First-principles data

At the PBEsol ΔSCF on r2SCAN+rVV10 geometries level, a surface W atom (bonded to 10 W, and to 2 O of the adsorbate; 0.1 Å above the adsorbate-free surface's top heavy atom) beside reacted RuO4 (split into Ru (on W) and 4 × O (on W)) on uncovered (110) face of tungsten (adsorbate coverage of 0.88 per nm²) (remark: its lab check passed, but had no case like this; other products may be lower) shows a W 4f7/2 core-level binding energy (CLBE, Fermi-level reference, aligned to one measured peak) of 31.60 eV and an E_B(W 4f7/2) − E_B(substrate W 4f7/2) of 0.21 eV.